Computed values

Zr3Mn2Zn(110) (space group #123), 6.8 Å thick film by PBEsol -> average DOS within approximately ±0.2 eV of the Fermi level 1.100 states/eV per atom, spin polarization near the Fermi level -39.20 %, highest spin magnetic moment among all atomic sites 2.178 μ_B
V4MnAl(110) (space group #123), 4.2 Å thick film by r²SCAN+rVV10 -> average DOS within approximately ±0.2 eV of the Fermi level 1.568 states/eV per atom